First-principles data

Q: What does SevenNet-l3i5+D3(BJ) (machine-learned potential) give for monoclinic MgGeO3 (space group No. 12)?
A: The bulk modulus B_0 is 136 GPa.
Experiment gives MgGeO3 (ilmenite, R-3) a bulk modulus of 195 GPa (powder, isothermal, diamond anvil cell XRD).